Simulation summary

WC predicts that YLu₂Ni₃In₃ in Amm2, orthorhombic has a density of states within about 0.4 eV of the Fermi level of 0.681 states/eV per atom.